Computed values

Calculations on La2FeAuN (P4/mmm) with r2SCAN yield a nitrogen electric field gradient (Vzz) of -0.56 ×10²¹ V/m², a (Vxx − Vyy)/Vzz at the N site of 0.01, a N quadrupolar coupling constant CQ (absolute value) of 0.276 MHz and a highest NQR transition frequency for N of 0.208 MHz.
With r2SCAN+rVV10, we obtain for Rb2AsH (Cmcm) a rubidium electric field gradient (Vzz) of -0.69 ×10²¹ V/m², a (Vxx − Vyy)/Vzz at the Rb site of 0.39, a Rb quadrupolar coupling constant CQ (absolute value) of 2.24 MHz, a highest NQR transition frequency for Rb of 1.15 MHz, an arsenic electric field gradient (Vzz) of 28.4 ×10²¹ V/m² and a (Vxx − Vyy)/Vzz at the As site of 0.00.
With r2SCAN, we obtain for Sc2ZrInN (P4/mmm) a scandium electric field gradient (Vzz) of -6.88 ×10²¹ V/m², a (Vxx − Vyy)/Vzz at the Sc site of 0.37, a Sc quadrupolar coupling constant CQ (absolute value) of 36.6 MHz, a highest NQR transition frequency for Sc of 7.73 MHz, a zirconium electric field gradient (Vzz) of -17.5 ×10²¹ V/m² and a (Vxx − Vyy)/Vzz at the Zr site of 0.00.
With r2SCAN, we obtain for CaYAuS3 (calcium yttrium gold sulfide) (Cmcm, #63) a calcium electric field gradient (Vzz) of 1.35 ×10²¹ V/m², a (Vxx − Vyy)/Vzz at the Ca site of 0.92, a Ca quadrupolar coupling constant CQ (absolute value) of 1.33 MHz, a highest NQR transition frequency for Ca of 0.260 MHz, an yttrium electric field gradient (Vzz) of 4.18 ×10²¹ V/m² and a (Vxx − Vyy)/Vzz at the Y site of 0.03.
With r2SCAN, we obtain for Rb2TlScF6 (rubidium thallium scandium fluoride) (R-3, #148) a scandium electric field gradient (Vzz) of 0.037 ×10²¹ V/m², a (Vxx − Vyy)/Vzz at the Sc site of 0.00, a Sc quadrupolar coupling constant CQ (absolute value) of 0.199 MHz, a highest NQR transition frequency for Sc of 0.043 MHz, a fluorine electric field gradient (Vzz) of 2.42 ×10²¹ V/m² and a (Vxx − Vyy)/Vzz at the F site of 0.20.
With r2SCAN+U, we obtain for WInSrBaO6 (C2/c, #15) a tungsten electric field gradient (Vzz) of 5.62 ×10²¹ V/m² and a (Vxx − Vyy)/Vzz at the W site of 0.37.
Calculations on RhAs4 (rhodium arsenide) (P21/c, #14) with r2SCAN yield a rhodium electric field gradient (Vzz) of -4.55 ×10²¹ V/m² and a (Vxx − Vyy)/Vzz at the Rh site of 0.61.
With r2SCAN, we obtain for V6Cr2Al (C2/m) a chromium electric field gradient (Vzz) of 2.56 ×10²¹ V/m², a (Vxx − Vyy)/Vzz at the Cr site of 0.78, a Cr quadrupolar coupling constant CQ (absolute value) of 9.30 MHz, a highest NQR transition frequency for Cr of 5.10 MHz, an aluminum electric field gradient (Vzz) of 0.48 ×10²¹ V/m² and a (Vxx − Vyy)/Vzz at the Al site of 0.08.